DFT results

Crystal & Space group & Functional & Result \\
\hline
AuLiBr$_2$ & R-3m & r2SCAN+rVV10 shifted to the HSE06 gap & long-wavelength refractive index 2.01; optical dielectric constant 4.05; refractive index at 589 nm 2.07; long-wavelength birefringence 0.316; birefringence Δn at 589 nm 0.341; constringence 23 \\
KNa7Pb2O7 & P21/c & DFT-r2SCAN & principal EFG component V$_{zz}$ at the K site -1.88 ×10²¹ V/m²; asymmetry parameter of the electric field gradient at K 0.44; K quadrupolar coupling constant C$_Q$ (absolute value) 2.75 MHz; highest ν$_{NQR}$(K) 1.42 MHz \\
prilocaine & P-1 & r2SCAN+rVV10 & 2p-projected electron count per N site in the occupied bands 3.5; DOS-weighted average of E − E$_{VBM}$ over occupied N 2p states -5.60 eV \\
In$_5$NiZr & P4/mmm & DFT-r2SCAN & average interband contribution to Im(ε) in the 800–2500 nm range 34 \\